Calculated properties

a-InGaZnO4 at a low density of 5.24 g/cm³, O atom (bonded to 1 In, 1 Ga and 1 Zn at 1.83 to 2.10 Å), defect-free, quenched sample 1
functional: LAK on r²SCAN geometries
remark: such values missed their lab check; a learned potential made the glass
nuclear quadrupole coupling constant C_Q of ¹⁷O: 5.05 MHz